crystal; case; functional; remark; result; experiment
moganite (SiO2); (001) surface plane, 13.7 Å film; MACE-MPA-0 (machine-learned potential); -; E_surf 1.94 J m-2; SiO2 (phase not stated): mean surface energy 0.307 J/m² (silica)
BaSrBi4O8; sheet; HSEsol; doubtful: it includes the strain energy of another functional's geometry; enthalpy of mixing from the two-dimensional end members SrBi2O4 and BaBi2O4 of the same structure type 4.894 meV/atom; -